## Pb3C2Ge (P3m1, no. 156)
SCAN results
remark: doubtful: it includes the strain energy of another functional's geometry
ΔHf: 1.2 eV/atom

## Cr3CoS4Br4, 2D sheet, +1.2% uniaxial strain along a shortest lattice vector
DFT (PBEsol) results
cell length a: 4.649 Å
cell parameter along the b axis: 6.881 Å
mean nearest-neighbour (NN) spacing: 2.347 Å
thickness t measured between outermost atomic centres: 5.550 Å
shortest Br–neighbor distance in the first coordination shell: 2.404 Å
longest center-to-vertex distance in the Br coordination polyhedron: 2.488 Å